Computed values

## reaction Ru(PhEt)(chd)* + O* → Ru(cyclo[CH2CHCHCHCHCH])(PhEt)* + OH* on Ru(0001) precovered with 5.0 O per nm², 1.59 nm² cell, PhEt: ethylbenzene, chd: 1,3-cyclohexadiene
harmonic transition-state theory on rev-vdW-DF2 results
remark: this method missed its lab check on clean surfaces' barriers; may be too fast, as any rise to the separated fragments isn't counted
log10 of the forward rate constant in s⁻¹ at 200 °C, per site at unit coverages: -6.5
log10 of the forward rate constant in s⁻¹ at 300 °C, per site at unit coverages: -3.0
log10 of the forward rate constant in s⁻¹ at 400 °C, per site at unit coverages: -0.6

## conversion of *cyclo[C(CH2CH3)(O)CHCHCHCH] to *EtCp and *O on the (110) facet of Mo
harmonic transition-state theory on r2SCAN+rVV10//rev-vdW-DF2 results
remark: the same calculation in rev-vdW-DF2 missed its lab check on barriers
log10(k1/s⁻¹), forward step, T = 200 °C: 10.7
log10(k1/s⁻¹), forward step, T = 300 °C: 11.2
log10(k1/s⁻¹), forward step, T = 400 °C: 11.5
log10 of the site-normalized backward rate constant in s⁻¹ at unit coverages, 300 °C: -4.1